We ran DFT (PBEsol) on a neutral native Mg interstitial in Mg$_2$Cd$_4$S$_5$Se in Cm (36 atoms per supercell) (remark: doubtful) and found that its calculated largest spacing between adjacent energy levels near the Fermi level is 1.165 eV. When a neutral Nb vacancy in NbNiCuAl in F$\bar{4}$3m (32 atoms per supercell) is calculated with DFT (r2SCAN), the average displacement of first-nearest-neighbor atoms away from the defect site is -0.423 Å and the maximum displacement of a host atom from its unrelaxed position is 0.961 Å. When ordered NaSe$_{0.5}$S$_{0.5}$ in P6$_3$mc is calculated with DFT (r2SCAN), the directionally averaged hole effective mass (harmonic mean) is 0.840 m₀ and the ΔE$_{mix}$ vs. P63/mmc NaSe and P63/mmc NaS is 10.36 meV atom⁻¹. When CdO in Fm$\bar{3}$m is calculated with WC, the DOS within ~0.4 eV of E$_F$ is 0.312 states/eV per atom. When the (110) surface of PaO2 in Fm-3m (5.7 Å film) is calculated with r²SCAN+SOC (remark: doubtful: it includes the strain energy of another functional's geometry), the specific surface energy is 1.6 J/m^2. We ran PET-OMat-S (machine-learned potential) on Sn$_2$Si$_3$Ge$_2$C in Pm and found that its modulus of rigidity (Hill average) is 36.48 GPa, its Young's modulus E in the Hill approximation is 92.97 GPa, its frequency of the highest optical mode at Γ in the computed cell is 629.0 cm^-1, its ΔE$_{mix}$ vs. Pm Sn$_2$Ge$_5$C and Pm Sn$_2$Si$_5$C is -15.72 meV atom⁻¹, its polycrystalline Poisson's ratio ν (Hill average) is 0.274 and its calculated Vickers hardness (empirical relation) is 5.509 GPa. When Mn$_2$Cr$_3$AlSe$_8$ in R$\bar{3}$m is calculated with DFT (LDA) (remark: doubtful: it includes the strain energy of another functional's geometry), the ΔH$_f$ is -0.3 eV atom⁻¹. When TiMnO$_4$ in P2$_1$/c is calculated with GW (G₀W₀@r²SCAN), the calculated largest spacing between adjacent energy levels near the Fermi level is 2.023 eV and the calculated E$_{LUMO}$ − E$_{HOMO}$ is 2.023 eV. When Co substituting for Ag in B11 TiAg in P4/nmm (1 in 16) is calculated with DFT (r2SCAN), the lattice parameter along the a axis is 2.884 Å, the lattice parameter c is 8.187 Å, the mean dopant–neighbour distance over the 12 closest atoms is 2.908 Å and the volume change per atom is -0.649 %. When a (11$\bar{2}$0)-oriented surface of Ba$_8$Sr$_6$Ir in R$\bar{3}$ (film thickness 11.4 Å) is calculated with r²SCAN+D3(BJ)-ATM, the work function is 2.4 eV. We ran DFT (LDA) on a thin (110)-oriented layer of ordered GaP$_{0.5}$As$_{0.5}$ (thickness ~10 Å, Sb replacing the outermost As atoms) and found that its ionisation energy is 4.9 eV. We ran GAM on the (10-10) surface of UAu2 in P6/mmm (4.1 Å film) (remark: not the ground state) and found that its work function is 4.6 eV. When a (110)-oriented surface of ordered Sr$_{0.8}$Ca$_{0.2}$Te in I4/mmm (film thickness 9.8 Å) is calculated with DFT (LDA), the conduction band minimum below the vacuum level is 2.4 eV. When Sc3Hf3MnSe2 in P-62m is calculated with hybrid DFT (HSE06), the calculated band gap is 0.0 eV. We ran hybrid DFT (HSE06) on Hf$_6$CuTe$_2$ in P$\bar{6}$2m and found that its DOS within ~0.2 eV of E$_F$ is 0.316 states/eV per atom. We ran hybrid DFT (HSE06) on the (110) surface of TiNi2Sn in Fm-3m (8.5 Å film) and found that its work function is 4.4 eV. When a (100)-oriented surface of FeCo$_4$Ni$_8$ in C2/m (film thickness 11.6 Å) is calculated with hybrid DFT (HSE06), the work function is 4.3 eV. We ran DFT (PBEsol) on a (11$\bar{2}$0)-oriented surface of Mn$_3$Fe$_5$ in R$\bar{3}$m (film thickness 3.6 Å) (remark: not the ground state; doubtful) and found that its mean NN distance is 2.201 Å, its extent of the slab's atomic coordinates along the surface normal is 2.199 Å and its minimum distance between any two atoms is 2.015 Å. When a (11$\bar{2}$0)-oriented surface of ordered Mg$_{0.25}$Cd$_{0.5}$Zn$_{0.25}$S in R3m (film thickness 10.0 Å) is calculated with GAM (remark: doubtful: it includes the strain energy of another functional's geometry), the specific surface energy is 0.4 J/m^2. When a (010)-oriented surface of ordered Hf$_{0.5}$Zr$_{0.25}$Ti$_{0.25}$N in C2/m (film thickness 4.7 Å) is calculated with DFT (PBEsol), the work function is 3.4 eV. When natisite-type Na$_2$TiGeO$_5$ is calculated with DFT (r2SCAN), the lattice parameter along the a axis is 6.643 Å and the lattice parameter c is 5.143 Å. Experiment gives it a = 6.67, c = 5.16 Å (single crystal, X-ray diffraction). We ran DFT (PBEsol) on Cd replacing In (site 4 of 5) in In$_5$Ga$_2$As$_7$ in Cm (1 out of 15) and found that its substitution energy E$_{sub}$ is 0.7 eV. We ran DFT (PBEsol) on Ge substituting for Al in Hf4NiAl in I422 (1 in 4) and found that its DOS within ~0.4 eV of E$_F$ is 1.076 states/eV per atom. We ran DFT (PBEsol) on Mg$_4$La$_5$Al in P4/mmm and found that its DOS within ~0.2 eV of E$_F$ is 0.993 states/eV per atom, its modulus of rigidity (Hill average) is 21.15 GPa, its Young's modulus E in the Hill approximation is 53.61 GPa, its C$_{11}$ is 49.06 GPa, its C$_{12}$ is 33.97 GPa and its C$_{13}$ is 32.58 GPa.